the reaction CH3CH2I* → C2H5* + I* on Ru(0001) precovered with 9.8 O per nm², 1.02 nm² cell
functional: rev-vdW-DF2
remark: a structure isn't fully relaxed
d(C–I) at the transition state for the bond being cleaved: 3.53 Å
magnitude of the TS imaginary frequency with the slab atoms held fixed: 90 cm^-1
Q_ads^TS (Bader, net): 0.22 e
ZPE correction to the forward barrier: -0.12 eV

Zn2SiO4 in the amorphous state, reaction Si-O + NH3 → Si-NH2 + H-O of one molecule with one Si-O bond, one site chosen for a low-lying TS, bond length 1.6 Å, attacked Si neighbors: 4 O, leaving O neighbors: 1 Si + 1 Zn, Si–O–Zn angle: 109°
functional: PBE0-D3(BJ) on r²SCAN+rVV10 geometries
remark: a learned potential made the glass
calculated Γ-point band gap of the cell before the molecule is introduced: 4.84 eV
calculated Γ-point band gap of the supercell in the pre-reaction complex: 4.86 eV
calculated Γ–Γ gap of the periodic cell in the product configuration: 4.95 eV

the reaction 5 MoH2Cp2(g) + 3 SiH4(g) → Mo5Si3(s) + 10 CpH(g) + 6 H2(g)
functional: rev-vdW-DF2
remark: this method missed its lab check, putting depositions too far uphill
electronic energy change of the reaction, ΔE: -2.61 eV
thermodynamic driving force as ΔG of reaction at 200 °C, each gas at 1 bar: -8.14 eV
thermodynamic driving force as ΔG of reaction at 300 °C, each gas at 1 bar: -9.33 eV
thermodynamic driving force as ΔG of reaction at 400 °C, each gas at 1 bar: -10.50 eV

reaction Ru(Me-amd)2(CO)2* → Ru(Me-amd)2(CO)* + CO* on Al-terminated RuAl(100) precovered with 1.9 Me-amd per nm², 1.61 nm² cell, Me-amd: N,N'-dimethylacetamidinate
functional: optB88-vdW//rev-vdW-DF2
remark: the same calculation in rev-vdW-DF2 missed its lab check on clean surfaces' barriers; DFT didn't follow the whole path
transition-state energy relative to the adsorbed reactant: 0.91 eV
ΔEa,app (covered − clean), with gas-phase reference states: -0.03 eV

amorphous InGaZnO4 with a surface OH density of 6.9 nm⁻², band of the antisymmetric Sn-C stretch of CH3 bonded to Sn (2 modes per cell) at the reacting site before the step O-SnMe3* + H2O → O-SnMe2(OH)* + CH4 (earlier: SnMe4 binds at O-H and loses Me as CH4), 1.2 nm² surface cell
functional: r²SCAN+rVV10
remark: not checked against measurements; one small patch, and a learned potential made the glass
IR intensity per cell with the field normal to the surface: 5.4 km/mol

amorphous mixed oxide of indium, gallium and zinc in the atomic proportions 1:4:1, Zn atom (bonded to 4 O at 1.91 to 2.20 Å), sample 4, generated by quenching, no defect introduced
functional: LAK on r²SCAN geometries
remark: such values missed their lab check; a learned potential made the glass
⁶⁷Zn quadrupole coupling C_Q (eQV_zz/h): 32.5 MHz

a-Si:H with 10 at.% H (H12Si108 model), one Kr atom, at one cell's bottleneck, in a ring of 8 Si atoms, centred 2.17 Å from the nearest atom of the undisturbed glass, closest contact Kr to Si 2.82 Å, at the transition state
functional: r²SCAN+rVV10
remark: a learned potential made the glass; bonds of the glass change; a lower path may be missing
QTAIM charge of Kr: -0.09 e
maximum host-atom displacement: 1.96 Å
strain energy E_strain of the host glass: 2.71 eV
residual E_strain (gas removed): 1.78 eV

Si(001)-2×1 surface without adsorbates, band of the twist of GeH2 bonded to two Ge (one mode per cell) at the reacting site after the step Ge2H6(g) → Ge2H5* + H* (at neighbouring atoms of two dimers in one row (bare Si and bare Ge)), 2.4 nm² surface cell
functional: r²SCAN+rVV10
remark: the product may have lower forms
band position (harmonic approximation): 607 cm^-1
harmonic frequency with H replaced by D: 434 cm^-1